Computed values

transition-state theory on r²SCAN+rVV10 gives the reaction MoCl5 → MoCl4* + Cl* at a full inhibitor layer of aniline (bound by aniline → C6H6N* + ½ H2; 2.0 per nm²) on clean (110) facet of W (1.48 nm² cell, gas at 10 Pa) (remark: not checked against measurements; an unconfirmed saddle; other bonds change too; with estimated vibrations) a log10 of the reverse rate constant in s⁻¹ (400 °C) of 10.7 and a log10 of the reaction probability per collision (400 °C) of 0.0.